DFT results

According to r2SCAN+rVV10, magnesium- and tantalum-codoped wurtzite AlN, with 33.3% and 16.7% of cation sites occupied, respectively (stress-free, one quasi-random Al24Mg16Ta8N48 cell) has a longitudinal sound speed along c at open circuit of 6.87 km/s.
At the LDA level, wurtzite AlN with B on 8.33% of the cation sites, with the dopants confined to every second basal plane (stress-free, Al44B4N48 cell) shows a longitudinal sound speed along c at open circuit of 11.15 km/s.
At the PBEsol level, wurtzite Al0.67Sc0.33N alloyed with B at 4.17% of the cation sites (stress-free, one quasi-random Al30Sc16B2N48 cell) shows a longitudinal sound speed along c at open circuit of 8.53 km/s.
According to HSE06, wz-Zn0.67Mg0.33O with 6.25% of the O sites vacant and no compensating defects (stress-free, one quasi-random Zn32Mg16O45 cell) (remark: not checked against measurements) has a longitudinal sound speed along c at open circuit of 6.35 km/s.
At the PBEsol level, magnesium- and titanium-codoped wurtzite AlN, with 25% and 25% of cation sites occupied, respectively (stress-free, one quasi-random Al24Mg12Ti12N48 cell) shows a longitudinal sound speed along c at open circuit of 8.27 km/s.
At the PBEsol level, wurtzite AlN with Gd on 8.33% of the cation sites ((0001) film at -3% biaxial strain, one quasi-random Al44Gd4N48 cell) (remark: not checked against measurements) shows a longitudinal sound speed along c at open circuit of 9.78 km/s.
At the r2SCAN+rVV10 level, wurtzite GaN alloyed with In at 33.3% of the cation sites (stress-free, one quasi-random Ga32In16N48 cell) (remark: not checked against measurements) shows a longitudinal sound speed along c at open circuit of 7.19 km/s.
According to HSE06, wurtzite AlN with Ca on 4.17% of the cation sites and O on 4.17% of the anion sites (stress-free, one quasi-random Al46Ca2N46O2 cell) has a longitudinal sound speed along c at open circuit of 10.73 km/s.
According to PBEsol, zinc- and silicon-codoped wurtzite AlN, with 12.5% and 12.5% of cation sites occupied, respectively (stress-free, one quasi-random Al36Zn6Si6N48 cell) has a longitudinal sound speed along c at open circuit of 10.15 km/s.
At the PBEsol level, lithium- and gallium-codoped wurtzite ZnO, with 8.33% and 8.33% of cation sites occupied, respectively (stress-free, one quasi-random Zn40Li4Ga4O48 cell) (remark: not checked against measurements) shows a longitudinal sound speed along c at open circuit of 6.08 km/s.
At the r2SCAN+rVV10 level, wurtzite GaN with Ca on 8.33% of the cation sites and Sn on 8.33% of the cation sites (stress-free, one quasi-random Ga40Ca4Sn4N48 cell) (remark: not checked against measurements) shows a longitudinal sound speed along c at open circuit of 7.46 km/s.
At the HSE06 level, zinc- and hafnium-codoped wurtzite GaN, with 8.33% and 8.33% of cation sites occupied, respectively (stress-free, one quasi-random Ga40Zn4Hf4N48 cell) (remark: not checked against measurements) shows a longitudinal sound speed along c at open circuit of 7.26 km/s.
At the r2SCAN+rVV10 level, wurtzite AlN alloyed with B at 4.17% of the cation sites ((0001) film at 0% biaxial strain, one quasi-random Al46B2N48 cell) (remark: not checked against measurements) shows a longitudinal sound speed along c at open circuit of 11.27 km/s.
According to r2SCAN+rVV10, wurtzite Al0.67Sc0.33N alloyed with Gd at 2.08% of the cation sites (stress-free, one quasi-random Al31Sc16GdN48 cell) has a longitudinal sound speed along c at open circuit of 8.58 km/s.
At the PBEsol level, wurtzite GaN alloyed with In at 33.3% of the cation sites ((0001) film at +2% biaxial strain, one quasi-random Ga32In16N48 cell) (remark: not checked against measurements) shows a longitudinal sound speed along c at open circuit of 6.76 km/s.
According to r2SCAN, wurtzite GaN with substitutional Mg on 6.25% of cations, charge-compensated by N vacancies on 2.08% of the N sublattice (stress-free, one quasi-random Ga45Mg3N47 cell) (remark: not checked against measurements) has a longitudinal sound speed along c at open circuit of 7.98 km/s.
At the PBEsol level, beryllium- and zirconium-codoped wurtzite AlN, with 8.33% and 8.33% of cation sites occupied, respectively (stress-free, one quasi-random Al40Be4Zr4N48 cell) shows a longitudinal sound speed along c at open circuit of 9.55 km/s.
According to r2SCAN, sodium- and boron-codoped wurtzite ZnO, with 4.17% and 4.17% of cation sites occupied, respectively (stress-free, one quasi-random Zn44Na2B2O48 cell) (remark: not checked against measurements) has a longitudinal sound speed along c at open circuit of 6.51 km/s.
According to HSE06, wurtzite GaN alloyed with Lu at 25% of the cation sites (stress-free, one quasi-random Ga36Lu12N48 cell) (remark: not checked against measurements) has a longitudinal sound speed along c at open circuit of 6.20 km/s.
According to PBEsol, wurtzite ZnO alloyed with Be at 4.17% of the cation sites (stress-free, one quasi-random Zn46Be2O48 cell) (remark: not checked against measurements) has a longitudinal sound speed along c at open circuit of 6.48 km/s.
At the r2SCAN+rVV10 level, AlN in the wurtzite structure with 2.08% C and 2.08% O anion substitution (stress-free, Al48CN46O cell) shows a longitudinal sound speed along c at open circuit of 10.82 km/s.
According to PBEsol, wurtzite GaN with Zn on 8.33% of the cation sites and Ta on 4.17% of the cation sites (stress-free, one quasi-random Ga42Zn4Ta2N48 cell) (remark: not checked against measurements) has a longitudinal sound speed along c at open circuit of 7.50 km/s.
According to LDA, wurtzite GaN alloyed with Sc at 50% of the cation sites (stress-free, one quasi-random Ga24Sc24N48 cell) (remark: not checked against measurements) has a longitudinal sound speed along c at open circuit of 6.46 km/s.
According to HSE06, calcium- and titanium-codoped wurtzite Al0.67Sc0.33N, with 4.17% and 4.17% of cation sites occupied, respectively (stress-free, one quasi-random Al28Sc16Ti2Ca2N48 cell) has a longitudinal sound speed along c at open circuit of 8.52 km/s.
At the r2SCAN level, wurtzite AlN with Ca on 33.3% of the cation sites and V on 16.7% of the cation sites (stress-free, one quasi-random Al24Ca16V8N48 cell) shows a longitudinal sound speed along c at open circuit of 7.56 km/s.
According to r2SCAN+rVV10, magnesium- and tin-codoped wurtzite AlN, with 4.17% and 4.17% of cation sites occupied, respectively (stress-free, one quasi-random Al44Mg2Sn2N48 cell) has a longitudinal sound speed along c at open circuit of 10.60 km/s.
At the HSE06 level, wurtzite ZnO alloyed with Mg at 41.7% of the cation sites (stress-free, one quasi-random Zn28Mg20O48 cell) (remark: not checked against measurements) shows a longitudinal sound speed along c at open circuit of 6.97 km/s.
At the HSE06 level, magnesium- and molybdenum-codoped wurtzite AlN, with 6.25% and 2.08% of cation sites occupied, respectively (stress-free, one quasi-random Al44Mg3MoN48 cell) shows a longitudinal sound speed along c at open circuit of 10.47 km/s.
According to HSE06, calcium- and tin-codoped wurtzite AlN, with 12.5% and 12.5% of cation sites occupied, respectively (stress-free, one quasi-random Al36Ca6Sn6N48 cell) has a longitudinal sound speed along c at open circuit of 8.98 km/s.
At the r2SCAN level, wurtzite Al0.75Sc0.25N with substitutional Be on 18.8% of cations, charge-compensated by N vacancies on 6.25% of the N sublattice (stress-free, one quasi-random Al27Sc12Be9N45 cell) shows a longitudinal sound speed along c at open circuit of 8.59 km/s.
At the PBEsol level, Ti-doped wurtzite Zn0.67Mg0.33O with Ti on 2.08% of cation sites and charge-compensating vacancies on 2.08% of cation sites (stress-free, one quasi-random Zn30Mg16TiO48 cell) (remark: not checked against measurements) shows a longitudinal sound speed along c at open circuit of 6.34 km/s.
According to PBEsol, Ti-doped wurtzite GaN with Ti on 12.5% of cation sites and charge-compensating vacancies on 4.17% of cation sites (stress-free, one quasi-random Ga40Ti6N48 cell) (remark: not checked against measurements) has a longitudinal sound speed along c at open circuit of 7.40 km/s.